formula & case & method & remark & result \\
\hline
α-cristobalite SiO2(101) with 4.9 NH2 per nm² & band of the Si-N stretch of NH bonded to Hf and Si (mixed with the motion of the slab's own bonds; one mode per cell) at the reacting site after the step N-H* + HfCl4 → N-HfCl3* + HCl, 1.6 nm² cell & HSE06-D3(BJ) & such values missed their lab check in r2SCAN+rVV10; one of several forms of this termination; the product may have lower forms & harmonic frequency 948 cm-1 \\
substrate-free HfO2 film 2 cation layers thick, cut parallel to the (110) plane of the non-polar Pbcn crystal & indexed with a = 4.9 Å, b = 5.7 Å, c = 5.2 Å, no adsorbates & HSE06 on r2SCAN+rVV10 geometries & this method missed its lab check; the k-mesh can miss a band edge & IP (bulk VBM, average of both sides) 7.84 eV \\
amorphous Si3N4 with surface concentrations [F] = 4.3 nm⁻² and [NH] = 4.3 nm⁻² & etch step (*N)3SiF + HF(g) → (*N)2SiF2 + *NH (HF breaking the Si-N back bond), Si site, starting coordination 1 F (1.58 Å) + 3 N (1.73, 1.77, 1.80 Å), rupture of the 1.80 Å bond, lateral cell area 1.16 nm² & HSE06-D3(BJ)//r2SCAN+rVV10 & not checked against measurements; its edge-sharing tetrahedra may be unusually reactive; one patch of a glass that a learned potential made; one site of one small amorphous model; the surface is metastable, as it has a lower form & product energy minus the sum of the isolated reactant energies -1.91 eV \\
CH3NHCH(ads) on CoSi2(111) with Si termination & - & rev-vdW-DF2 & - & minimum adsorbate–surface C–Si distance 1.89 Å; minimum adsorbate–surface C–Co distance 2.00 Å; minimum adsorbate–surface N–Si distance 2.02 Å; d_C–H of the adsorbed species 1.10 Å; longest C–N bond in the adsorbed species 1.50 Å; d_N–H of the adsorbed species 1.03 Å \\